First-principles data

Crystal, Space group, System, Theory, Electron effective mass m* [mₑ]
Ga5Al3N8, Cm, +1.5% uniaxial strain along [001], DFT (PBEsol), 0.22